According to DFT (r2SCAN), the (01-18) surface of Au4Cd10As in R-3m has a surface energy of 0.61 J/m2.
At the Boltzmann equation in r2SCAN+rVV10, with Sb's mass set to 74.9 level, rhombohedral InSbTeZn in R3m (temperature: 300, mass of: Sb, mass: 74.9) shows a share of the lattice thermal conductivity that is tunnelling between modes at 300 K by the Boltzmann equation in r2SCAN, with one element's mass changed of 0.70 %, a share of the heat-carrying phonons' scattering that is by four-phonon collisions at 300 K by the Boltzmann equation in r2SCAN, with one element's mass changed of 21.6 %, a free path beyond which half of the heat is carried at 300 K by the Boltzmann equation in r2SCAN, with one element's mass changed of 90.0 nm, a lattice thermal conductivity along a at 300 K by the Boltzmann equation in r2SCAN, with one element's mass changed of 7.74 W/(m K), a lattice thermal conductivity along b at 300 K by the Boltzmann equation in r2SCAN, with one element's mass changed of 7.74 W/(m K) and a lattice thermal conductivity along c at 300 K by the Boltzmann equation in r2SCAN, with one element's mass changed of 7.79 W/(m K).
At the r2SCAN with the coupling to phonons level, cubic Ag2PPd6 in Fm-3m shows a Sommerfeld coefficient γ in r2SCAN, with any correction for spin-orbit coupling of 9.32 mJ/(mol K²).
At the Boltzmann equation in r2SCAN+U, with Mn's mass set to 35 level, pyrophanite (manganese titanate) (temperature: 300, mass of: Mn, mass: 35.0) (remark: without scattering by spins) shows a mean lattice thermal conductivity at 300 K by the Boltzmann equation in r2SCAN+U, with one element's mass changed of 8.99 W/(m K), a lattice thermal conductivity in its best direction at 300 K by the Boltzmann equation in r2SCAN+U, with one element's mass changed of 9.64 W/(m K), a lattice thermal conductivity in its worst direction at 300 K by the Boltzmann equation in r2SCAN+U, with one element's mass changed of 7.68 W/(m K), a ratio of the best direction's lattice thermal conductivity to the worst's at 300 K by the Boltzmann equation in r2SCAN+U, with one element's mass changed of 1.25, a mean lattice thermal conductivity with one isotope of each element at 300 K by the Boltzmann equation in r2SCAN+U, with one element's mass changed of 9.01 W/(m K) and a lattice thermal conductivity along a at 300 K by the Boltzmann equation in r2SCAN+U, with one element's mass changed of 9.64 W/(m K).
At the DFT (r2SCAN) level, the rhombohedral Bi3CaMg3(12-32) surface in R3c shows a surface energy of 0.40 J/m2.
According to phonons at Γ and the response to a field (r2SCAN+rVV10), rhombohedral C60 polymer (carbon) has a static permittivity, as AMSET was given it of 6.0 and a polar phonon's effective energy of 76 meV.
At the DFT (r2SCAN) level, tetragonal Nb3Si in I-4 shows a net moment of 0.00 μB/atom.
According to HSEsol, CuMg2InS4 in I-42m has an energy of formation of -1.10 eV/atom.